DFT results

GaSeF in P21/m, monoclinic by SCAN → electron effective mass 0.38 electron masses